Calculations on an In atom (bonded to 5 O; 3.85 Å from the defect) at interstitial H (charge -1; as H on metal; nearest metals In at 1.9 Å, In at 2.1 Å, In at 3.0 Å, Zn at 3.3 Å and Ga at 3.6 Å) in amorphous phase of In-Ga-Zn-O with 4:2:3 cation stoichiometry with r2SCAN (remark: such values missed their lab check, which had only other elements; a learned potential made the glass; usually not the lowest form at this charge; the sign means little, as η is near 1) yield a quadrupole coupling C_Q of ¹¹⁵In of 83 MHz and a field-gradient asymmetry η of 0.95.

Calculations on an In atom (with a share of the trapped electrons; neighbours O at 2.17, 2.20 and 2.31 Å; nearest metal In at 3.01 Å; 1.66 Å from the defect) at an O vacancy (charge 0; the missing O was bonded to 3 In; nearest metals In at 1.7 Å, In at 2.1 Å, In at 2.4 Å, Ga at 2.9 Å and Ga at 3.5 Å) in a-InGaZnO4 (cooling rate 3 K/ps) with r2SCAN (remark: such values missed their lab check, which had only other elements; a learned potential made the glass) yield a quadrupole coupling C_Q of ¹¹⁵In of -410 MHz and a field-gradient asymmetry η of 0.38.

With r2SCAN with semicore states, we obtain for an In atom (bonded to 5 O at 2.10 to 2.26 Å) in amorphous ternary oxide containing indium and zinc in a mole ratio of 1 to 3 (quenched sample no. 1, free of defects) (remark: such values missed their lab check, which had only other elements; a learned potential made the glass) a quadrupole coupling C_Q of ¹¹⁵In of 267 MHz.

Calculations on an In atom (bonded to 6 O at 2.11 to 2.32 Å) in amorphous phase of In-Ga-Zn-O with 3:1:2 cation stoichiometry (quenched sample no. 5, free of defects) with r2SCAN with semicore states (remark: such values missed their lab check, which had only other elements; a learned potential made the glass) yield a quadrupole coupling C_Q of ¹¹⁵In of 138 MHz.

Calculations on an In atom (with a share of the trapped electrons; neighbours O at 2.23, 2.26, 2.33 and 2.43 Å; nearest metal Zn at 2.97 Å; 3.5 Å from the defect) at interstitial H (charge -1; as a hydroxyl; nearest metals Zn at 2.5 Å, Zn at 2.6 Å, In at 2.7 Å, Ga at 3.0 Å and Zn at 3.0 Å) in amorphous phase of In-Ga-Zn-O with 1:3:6 cation stoichiometry with r2SCAN (remark: such values missed their lab check, which had only other elements; a learned potential made the glass; it may ionize in a larger cell; metals trap two of the electrons, and in HSE06 such forms are almost never as stable as charge +1; includes a lasting rearrangement of the glass) yield a quadrupole coupling C_Q of ¹¹⁵In of -240 MHz and a field-gradient asymmetry η of 0.51.

Calculations on an In atom (bonded to 5 O at 2.12 to 2.22 Å) in amorphous phase of In-Ga-Zn-O with 5:1:3 cation stoichiometry (quenched sample no. 4, free of defects) with r2SCAN with semicore states (remark: such values missed their lab check, which had only other elements; a learned potential made the glass) yield a quadrupole coupling C_Q of ¹¹⁵In of -190 MHz.

Calculations on an In atom (bonded to 6 O; 3.80 Å from the defect) at interstitial H (charge -1; as H on metal; nearest metals In at 1.8 Å, In at 1.9 Å, Ga at 3.1 Å, Ga at 3.3 Å and In at 3.3 Å) in amorphous phase of In-Ga-Zn-O with 10:1:1 cation stoichiometry with LAK on r2SCAN geometries (remark: such values missed their lab check, which had only other elements; a learned potential made the glass; usually not the lowest form at this charge; includes a lasting rearrangement of the glass) yield a quadrupole coupling C_Q of ¹¹⁵In of 358 MHz.

Calculations on an In atom (bonded to 6 O; to 5 O without the defect; 3.34 Å from the defect) at interstitial H (charge -1; as H on metal; nearest metals Ga at 1.5 Å, In at 2.3 Å, In at 2.5 Å, In at 3.3 Å and Ga at 3.4 Å) in amorphous ternary oxide containing indium and gallium in a mole ratio of 3 to 1 with r2SCAN (remark: such values missed their lab check, which had only other elements; a learned potential made the glass; usually not the lowest form at this charge; includes a lasting rearrangement of the glass) yield a quadrupole coupling C_Q of ¹¹⁵In of -229 MHz and a field-gradient asymmetry η of 0.45.

With HSE06 on r2SCAN geometries, we obtain for an In atom (bonded to 6 O; 3.92 Å from the defect) at an O vacancy (charge 0; the missing O was bonded to 2 In, 1 Ga and 1 Zn; nearest metals Zn at 1.4 Å, In at 2.3 Å, In at 2.4 Å, Ga at 2.4 Å and Zn at 3.5 Å) in amorphous phase of In-Ga-Zn-O with 2:1:1 cation stoichiometry (remark: such values missed their lab check, which had only other elements; a learned potential made the glass; it may ionize in a larger cell) a quadrupole coupling C_Q of ¹¹⁵In of 363 MHz.

With r2SCAN, we obtain for an In atom (neighbours O at 2.07, 2.10, 2.13 and 2.22 Å; H at 1.94 Å; nearest metal In at 3.30 Å; 1.94 Å from the defect) at an O vacancy holding two H (charge +2; as one H on metal and a hydroxyl; the missing O was bonded to 4 In; nearest metals In at 2.0 Å, In at 2.1 Å, In at 2.7 Å, In at 2.8 Å and In at 3.8 Å) in amorphous In2O3 (remark: such values missed their lab check, which had only other elements; a learned potential made the glass) a quadrupole coupling C_Q of ¹¹⁵In of 248 MHz and a field-gradient asymmetry η of 0.72.

With LAK on r2SCAN geometries, we obtain for an In atom (bonded to 5 O at 2.08 to 2.17 Å) (the higher in coupling of 2 such) in amorphous phase of In-Ga-Zn-O with 4:1:1 cation stoichiometry (quenched sample no. 2, free of defects) (remark: such values missed their lab check, which had only other elements; a learned potential made the glass) a quadrupole coupling C_Q of ¹¹⁵In of 263 MHz.

With HSE06 on r2SCAN geometries, we obtain for an In atom (bonded to 5 O; to 6 O without the defect; 3.33 Å from the defect) at interstitial H (charge -1; as H on metal; nearest metals Zn at 1.6 Å, Zn at 1.8 Å, Zn at 2.3 Å, Zn at 3.1 Å and In at 3.3 Å) in amorphous ternary oxide containing indium and zinc in a mole ratio of 1 to 2 (remark: such values missed their lab check, which had only other elements; a learned potential made the glass; usually not the lowest form at this charge; includes a lasting rearrangement of the glass) a quadrupole coupling C_Q of ¹¹⁵In of 96 MHz.